Calculated properties

Sr₃V₂H₂O₅ (Immm, No. 71); r²SCAN; distance to the convex hull: 0.0 meV/atom; crystal binding energy relative to isolated atoms: 5.21 eV per atom; crystallographic density D_x: 5.04 g/cc
CdCl2-type CoCl₂ (R-3m, No. 166); r2SCAN+U+rVV10; nearest-neighbour Co–Cl distance: 2.45 Å
Sr2GaSbO6 (Fm-3m), electrons; HSE06+SOC; Seebeck coefficient S at T = 600 K and doping concentration 1e+18 cm⁻³: -398 μV/K; Seebeck coefficient S at T = 600 K and doping concentration 1e+19 cm⁻³: -208 μV/K; Seebeck coefficient S at T = 600 K and doping concentration 1e+20 cm⁻³: -67 μV/K
Ca₂PtN₂ (I4/mmm, No. 139), T = 600 K; r²SCAN; phonon frequency below which 50% of the heat is carried: 61 cm⁻¹; phonon frequency below which 90% of the heat is carried: 198 cm⁻¹
Mg₃Ta₆O₁₁ (P-3m1, No. 164); r2SCAN+SOC (remark: The undoped crystal's own electrons and holes change the coefficient by 10 μV/K or more up to 10¹⁹ per cm³ at 600 K and up to 10²⁰ at 900 K, and the second set's often at heavier doping and lower temperature too. Those values, of which some even have their sign reversed, hang on the gap, and on giving electrons and holes the same relaxation time. r2SCAN usually makes a gap too narrow. HSE06 gives these bands a gap of 1.17 eV); intrinsic Seebeck coefficient at 300 K: -128 μV/K; intrinsic Seebeck coefficient at 600 K: -96 μV/K; intrinsic Seebeck coefficient at 900 K: -80 μV/K
CaBi4S7 (Cm); r²SCAN; RI for light linearly polarised in the direction θ = 34° (from z), φ = 0° (from x): 2.933; RI for light linearly polarised in the direction θ = 56° (from z), φ = 180° (from x): 3.203; refractive index n_b (E ∥ b): 3.391
Sr₅(AsO₄)₃Cl apatite; r²SCAN (remark: without LO-TO splitting); highest-frequency Γ mode without LO–TO splitting: 882 cm⁻¹
InTeBr (P2₁/c, No. 14), electron transport; HSE06+SOC; highest power factor normalised by the relaxation time at 300 K: 7.1 ×10¹⁰ W/(m K² s); highest power factor normalised by the relaxation time at 600 K: 17 ×10¹⁰ W/(m K² s); highest power factor normalised by the relaxation time at 900 K: 25 ×10¹⁰ W/(m K² s)
LaWN3 (R3c); HSE06+SOC; intrinsic carrier concentration n_i at T = 900 K: 2.8e+15 cm⁻³
Ca₃Mo₂O₇ (Cc, No. 9); r2SCAN+U and HSE06 (remark: signs depend on the cell's orientation); piezoelectric modulus d31: 2.3 pC/N; piezoelectric modulus d32: 2.6 pC/N; piezoelectric modulus d33: -4.5 pC/N; piezoelectric modulus d35: -0.5 pC/N
BaSr2(PO4)2 (R-3m); r²SCAN (remark: without LO-TO splitting); highest-frequency Γ mode without LO–TO splitting: 1048 cm⁻¹
CdSe (P4₂/mnm, No. 136); r2SCAN+rVV10 and r2SCAN; Froehlich coupling parameter of the electron polaron: 0.432; polaronic binding energy of a conduction electron: 11 meV; conduction-band polaron mass: 0.12 mₑ; α_h: 1.19; E_bind of the hole polaron: 30 meV; mean LO phonon frequency ω_LO: 25 meV
Y₂Cu₂O₂TeS (P4mm, No. 99); r²SCAN; centroid of the Y-projected phonon DOS: 173 cm⁻¹; centroid of the Cu-projected phonon DOS: 95 cm⁻¹; centroid of the O-projected phonon DOS: 428 cm⁻¹; centroid of the Te-projected phonon DOS: 107 cm⁻¹; centroid of the S-projected phonon DOS: 226 cm⁻¹
Cu2ZnSiTe2S2 (C2); r²SCAN; centroid of the Cu-projected phonon DOS: 119 cm⁻¹; centroid of the Zn-projected phonon DOS: 134 cm⁻¹; centroid of the Si-projected phonon DOS: 338 cm⁻¹; centroid of the Te-projected phonon DOS: 123 cm⁻¹; centroid of the S-projected phonon DOS: 267 cm⁻¹
NiPtO4 (Cmmm), at 600 K; r2SCAN+U; median mean free path of heat carriers: 34 nm; median group velocity of heat-carrying phonons: 3.3 km/s; median phonon scattering time for heat-carrying modes: 9.8 ps
ω-WB₂; r²SCAN (remark: without LO-TO splitting); highest-frequency Γ mode without LO–TO splitting: 914 cm⁻¹
hexagonal BaZrSe₃ (P6₃/mmc, No. 194), electron transport; r2SCAN+SOC (remark: The undoped crystal's own electrons and holes change the coefficient by 10 μV/K or more up to 10¹⁹ per cm³ at 300 K, up to 10²⁰ at 600 K and up to 10²⁰ at 900 K, and the second set's often at heavier doping and lower temperature too. Those values, of which some even have their sign reversed, hang on the gap, and on giving electrons and holes the same relaxation time. r2SCAN can close a real gap. HSE06 gives these bands a gap of 0.02 eV); Seebeck coefficient S at T = 600 K and doping concentration 1e+18 cm⁻³: 2 μV/K; Seebeck coefficient S at T = 600 K and doping concentration 1e+19 cm⁻³: -15 μV/K; Seebeck coefficient S at T = 600 K and doping concentration 1e+20 cm⁻³: -122 μV/K; Seebeck coefficient S at T = 600 K and doping concentration 1e+21 cm⁻³: -55 μV/K
Zn3WN4 (Pmn21), holes; r2SCAN+SOC; highest power factor normalised by the relaxation time at 300 K: 8.3 ×10¹⁰ W/(m K² s); highest power factor normalised by the relaxation time at 600 K: 19 ×10¹⁰ W/(m K² s); highest power factor normalised by the relaxation time at 900 K: 27 ×10¹⁰ W/(m K² s)
Zn₂Mn₃O₈ (C2/m, No. 12); r2SCAN+U; specific heat c_v at 298 K: 0.551 J g⁻¹ K⁻¹
ErCrO3 (Pnma); r2SCAN+U; ω_max: 710 cm⁻¹; mean phonon frequency: 368 cm⁻¹; Debye temperature from the mean phonon frequency: 706 K; max. phononic bandgap width: 80 cm⁻¹; E_ZPE: 68.4 meV/atom; specific heat c_v at 298 K: 0.352 J g⁻¹ K⁻¹
ThRuSi₃ (I4mm, No. 107); PBEsol+SOC; Δ_SC: 0.036 meV; superconducting London penetration depth: 65 nm; SC coherence length (ξ): 2000 nm; renormalized Sommerfeld coefficient γ_0(1 + λ_ep): 6.2 mJ/(K² mol of formula units); spin-summed density of states at the Fermi energy: 0.38 per eV per atom; plasma energy ħω_p: 3.6 eV
Cs₂LiAl₃F₁₂ (R-3m, No. 166), T = 300 K; r²SCAN; lattice thermal conductivity (k_L): 1.9 W/(m K); isotopically pure κ_ph: 1.9 W/(m K); lattice thermal conductivity κ_L for 100 nm grains: 1.8 W/(m K); lattice thermal diffusivity: 0.79 mm²/s; isochoric heat capacity Cv: 2.42 MJ/(m³ K); heat-capacity-weighted anharmonic linewidth (% of frequency): 3.7
B2 PdCu (Pm-3m, No. 221), T = 300 K; r²SCAN (remark: metallic, and in good metals electrons carry most of the heat; the lattice part leaves out scattering by electrons, so may be too high); κ_el at 300 K from the Wiedemann–Franz relation: 200 W/(m K); lattice thermal conductivity (k_L): 6.6 W/(m K); isotopically pure κ_ph: 6.7 W/(m K); lattice thermal conductivity κ_L for 100 nm grains: 5.7 W/(m K); lattice thermal diffusivity: 2.2 mm²/s; isochoric heat capacity Cv: 2.98 MJ/(m³ K); heat-capacity-weighted anharmonic linewidth (% of frequency): 3.3
Zn2Cr3O8 (P63mc), at 300 K; r2SCAN+U; lattice thermal conductivity along the a axis within a single 100 nm grain: 5.9 W/(m K); lattice thermal conductivity along the b axis within a single 100 nm grain: 5.9 W/(m K); κ_L along c in a single 100 nm grain: 3.3 W/(m K)